Simulation summary

1. wurtzite ZnO, V_Zn–Cu_Zn, charge -2, spin 1/2, about Cs symmetry, nucleus: O with 1 Cu at 1.92 Å and 3 Zn at 1.94 to 1.98 Å, 1.92 Å from the atom with the most spin: DFT-HSE06 isotropic hyperfine interaction with the oxygen-17 nucleus -12.1 MHz, b(¹⁷O) in A∥ = a + 2b -7.25 MHz, C_Q(¹⁷O) -0.37 MHz, asymmetry parameter η 0.52, Voronoi spin population of the atom 0.037 electrons, spin-up minus spin-down s occupation in the atom's PAW sphere 0.002 electrons
2. solid Zn(C9H16NO2)2 (C9H16NO2 has SMILES COCCCN=C(C)C=C(C)[O-]), P2/c phase, molecular solid, 2 formula units in each primitive cell: r2SCAN-D4//rev-vdW-DF2 (remark: the same calculation in rev-vdW-DF2 missed its lab check on differences between like compounds; melting and decomposition are ignored; this method overstates metal-organics' vapor pressures, on average over tenfold; a very soft mode may overstate the entropy and pressure) log₁₀[p_vap(25 °C)/Pa] -5.1, log₁₀[p_vap(125 °C)/Pa] 1.7, log₁₀[p_vap(175 °C)/Pa] 3.9, log₁₀[p_vap(225 °C)/Pa] 5.7, temperature at which the vapour pressure of the solid reaches 1 Torr 408 K
3. amorphous oxide of Ga and Zn in the atomic ratio 1:1, Ga atom (neighbours O at 1.82, 1.83, 1.92 and 1.92 Å; nearest metal Zn at 2.84 Å; 7.72 Å from the defect) at an O vacancy holding one H (charge 0; as H on metal; the missing O was bonded to 2 Ga and 2 Zn; nearest metals Zn at 1.9 Å, Zn at 2.0 Å, Ga at 2.4 Å, Ga at 2.4 Å and Zn at 3.1 Å): HSE06 on r2SCAN geometries (remark: not checked against measurements; a learned potential made the glass; this method's Ga and In couplings were 30 to 70% too small in two measured radicals; the isotropic part lacks core polarization; this form is never the stable one in HSE06) isotropic ⁶⁹Ga hyperfine interaction A_iso 46.8 MHz, ⁶⁹Ga principal HFCC (smallest in magnitude) 45.4 MHz, intermediate-magnitude principal value of the ⁶⁹Ga hyperfine tensor 45.6 MHz, ⁶⁹Ga hyperfine principal value (largest in magnitude) 49.3 MHz
4. abstraction TaF₅(g) + SiCl₃(g) → TaF₄(g) + SiCl₃F(g): ωB97X-D3(BJ) Si–F internuclear separation for the new bond in the second-listed product 1.58 Å, Mayer bond order (MBO) of the newly formed Si–F bond in the second product 1.18, Hirshfeld partial charge q(Si) in the second product 0.42 e
5. amorphous Si3N4 with 4.3 F and 4.3 NH per nm², butanethiol adsorbed, 1.16 nm² cell, gas at 10 Pa: transition-state theory on rev-vdW-DF2//r2SCAN+rVV10 (remark: not checked against measurements; one patch of a glass that a learned potential made; the slab has a lower form) log10(θ) at adsorption-desorption equilibrium for the intact molecule, 250 °C, reactions ignored -7.2
6. H-terminated GaN(0001) apart from the reaction site, reaction C2H5* → H* + C2H4(g) (β-hydride elimination; the group's β H atom goes to a surface Ga atom that is two bonds from its site) at two neighbouring top atoms (Ga-C2H5 and Ga-H), H-covered to 0.75 monolayer, 1.05 nm² periodic surface cell: RPBE//r2SCAN+rVV10 (remark: not checked against measurements) energy change of reaction, final state = separated products 0.95 eV, energy change of reaction up to the adsorbed products 0.97 eV, desorption energy E_des (gaseous product) -0.02 eV
7. Al on N's site in a stack of monoclinic HfO2(010) between TiN(001) electrodes with 3.7 more O per nm², 2.4 Å from the electrode's outer plane at interface 1, at a site bonded to 5 Ti, 9.4×10¹³ per cm²: DFT-PBEsol (remark: one site in one model; the defect moves or rebonds away from this site) QTAIM atomic charge of Al 2.49 e
8. reduced-density amorphous InGaZnO₄ (ρ = 5.24 g cm⁻³), O atom (bonded to 1 In, 1 Ga and 1 Zn at 1.81 to 2.07 Å), defect-free, melt-quenched sample 1: DFT-r2SCAN (remark: such values missed their lab check; a learned potential made the glass) C_Q(¹⁷O) 4.75 MHz, electric field gradient asymmetry parameter 0.42
9. interstitial Ru in amorphous Si₃N₄, -1 charge state, Fermi level at the middle of the gap, averaged over supercells using the most stable site in each: r2SCAN+rVV10 on r2SCAN geometries (remark: not checked against measurements; a learned potential made the glass; the guest binds to a flaw of the glass in some cells) E_sol vs. bulk Ru 2.33 eV, solution energy relative to a free Ru atom -4.34 eV
10. 4H-SiC, Cu_Si center, 2b site, CN = 4 (C), d_avg = 1.89 Å: DD-RSH-CAM (remark: this method missed its lab check) max. stable charge state q 1 e, lowest value of q among the stable charge states -2 e
11. methylated a-SiO₂ representing SiOCH, with surface densities of 2.8 nm⁻² for Si-CH₃ and 1.4 nm⁻² for OH, reaction Mo(MeCp)(CO)2(NO) → Mo(MeCp)(CO)(NO)* + CO (Mo(MeCp)(CO)2(NO) = dicarbonyl(methylcyclopentadienyl)(nitrosyl)molybdenum), 1.45 nm² supercell, gas pressure 10 Pa: transition-state theory on r2SCAN+rVV10 (remark: this method missed its lab check on sticking probabilities; from a constrained structure, not a true saddle; one patch of a glass that a learned potential made; the slab may have a lower form; with estimated vibrations) log10 of the net rate per site in s⁻¹ at 150 °C, ignoring competing reactions -14.1, log10 of the net rate per site in s⁻¹ at 250 °C, ignoring competing reactions -11.7, log10 of the net rate per site in s⁻¹ at 350 °C, ignoring competing reactions -10.2, log10 of the net rate per site in s⁻¹ at 450 °C, ignoring competing reactions -9.0
12. gaseous Ru(CO)2(PF3), name: dicarbonyl(trifluorophosphine)ruthenium: ωB97M-V//ωB97X-D3(BJ) multiplicity of the most stable spin state 1
13. cubic diamond (C), Be_C center, charge state -2, free-carrier scattering neglected: r2SCAN + T-matrix and Boltzmann transport (remark: this method missed its lab check on dopants that give free carriers) lattice thermal conductivity (LTC) with 1 × 10^17 defects/cm^3 at room temperature 2340 W/mK, κ_ph (T = 300 K, n_def = 1 × 10¹⁸ cm⁻³) 2310 W/mK, κ_ph (T = 300 K, n_def = 1 × 10¹⁹ cm⁻³) 2090 W/mK, lattice thermal conductivity at room temperature for a defect concentration of 1 × 10²⁰ cm⁻³ 1340 W/mK, lattice thermal conductivity (LTC) with 1 × 10^21 defects/cm^3 at room temperature 602 W/mK
14. CdI2-type HfS₂, Moᵢ center: DFT-HSE06 (remark: a lower state may be missing; a further charge may be stable; this method missed its lab check) max. stable charge state q 3 e, lowest value of q among the stable charge states 0.00 e
15. CH₃OH adsorbed on CoSi₂(110) exposing both Co and Si atoms: rev-vdW-DF2 (remark: this method missed its lab check) adsorption energy E_ads (negative = bound) -0.66 eV, formation energy relative to CH₄(g), H₂O(g) and H₂(g) 0.51 eV
16. c-In₂O₃, Co_In center, charge +1, spin 1/2, on the In site with 6 O at a mean 2.18 Å, about S6 symmetry, nucleus: O with 4 In at 2.11 to 2.24 Å, 4.02 Å from the atom with the most spin, mean of 6 alike: r2SCAN on HSE06 geometries (remark: in a test radical the isotropic part was over 25% off the all-electron value) isotropic hyperfine interaction with the oxygen-17 nucleus -0.99 MHz, b(¹⁷O) in A∥ = a + 2b -0.56 MHz
17. CH₃C adsorbed on W(110), A = 1.14 nm²: rev-vdW-DF2 (remark: the surface itself rearranges; at best metastable in rev-vdW-DF2; a forced packing, past saturation) electron work function at a surface coverage of 12.3 nm⁻² 3.38 eV, mean atoms-in-molecules (Bader) net charge per adsorbate at 12.3 per square nanometre -0.75 e
18. Ru(0001) with 1.0 Br per nm² on its terrace, etch step *RuBr + *Br → RuBr2(g) (the Ru is an adatom, and takes Br from the terrace), 1.01 nm² cell: RPBE//r2SCAN+rVV10 (remark: not checked against measurements; the open-shell product is less sure) desorption energy of the product molecule 3.78 eV
19. monoclinic Ga₂O₃, As_O center, O site with Ga coordination number 3 and average bond distance 1.87 Å, supercell moment 0 μB for charge +1, 1 μB for charge 0, metastable atomic arrangement for charge 0: DD-r2SCAN (remark: one charge is never the lowest (negative U); such values missed their lab check) Franck–Condon energy E_FC in final charge state +1, from the ground-state geometry of initial charge state 0 1.89 eV, Huang–Rhys factor on the q = +1 potential energy surface, starting from the q = 0 structure 35, effective phonon frequency ħΩ for charge state +1 in the +1/0 configuration coordinate diagram 50 meV, effective phonon frequency ħΩ for charge state 0 in the +1/0 configuration coordinate diagram 31 meV
20. CHCHCHC(C)C(a) → CHCHCH(a) + CCC(a), NiSi(111), Ni/Si termination: rev-vdW-DF2 d_TS(C–C) of the breaking bond 2.26 Å, rigid-slab imaginary frequency at the first-order saddle point, given as a positive number 270 1/cm, net atomic Bader charges summed over the adsorbate in the transition state -4.17 e, change in forward activation energy on including zero-point energy -0.06 eV
21. anatase TiO₂ supercell of 16 formula units with 2 Ti replaced by Lu and 1 O vacancy, most stable arrangement identified, P1 cell fully relaxed at 0 GPa, ideal anatase axis convention with a ≤ b: DFT-PBEsol (remark: the same calculation in PBEsol on the r2SCAN+rVV10 structure missed its lab check) clamped-ion permittivity ε_∞,a 6.17, high-frequency dielectric constant along b 5.90, high-frequency dielectric constant along c 5.62
22. (2×1) Si(001) with H termination everywhere else, band of the antisymmetric deformation of SiH3 bonded to Ge (2 modes per cell) at the reacting site after the step SiH3CH3(g) → SiH3* + CH3* (at neighbouring atoms of two dimers in one row (bare Ge and bare Ge)), simulation cell of 2.4 nm²: rev-vdW-DF2 (remark: the product may have lower forms) intensity-weighted band centre (harmonic) 908 1/cm
23. NH₂/H-terminated AlN(101̄0) (one NH₂ on each top-layer Al, one H on each top-layer N), surface N atom (bonded to 3 Al, and to Hf of the adsorbate; 1.8 Å below the adsorbate-free surface's top heavy atom) beside the adsorbed product of the step N-H* + N-Hf(NH2)3* → (N)2Hf(NH2)2* + NH3 (earlier: HfCl4 binds at N-H and loses Cl as HCl, then NH3 replaces the grafted group's Cl with NH2, releasing HCl (three times)), θ = 1.08 nm⁻²: HSE06 ΔSCF on r2SCAN+rVV10 geometries (remark: its lab check passed, but had no case like this; the product may have lower forms) N 1s core-level binding energy (CLBE, from the surface's pre-adsorption vacuum level, aligned to one measured peak) 400.66 eV, N 1s CLS relative to the substrate component -0.28 eV
24. zinc-blende ZnS(110), with one H2S for each top Zn, a third of them split into SH and H, etch step *Zn + *SH + HBr(g) → *Zn-Br + H2S(g) (HBr turning SH into H2S), cell area 1.22 nm²: ωB97M-V//r2SCAN+rVV10 (remark: not checked against measurements; the reference surface relaxed to a lower form) initial-state adsorption energy E_ads (negative values indicate binding) -0.28 eV, ΔE_r from isolated reactants to desorbed products -0.61 eV, best-site net reaction energy including product desorption, relative to the separated reactants -0.63 eV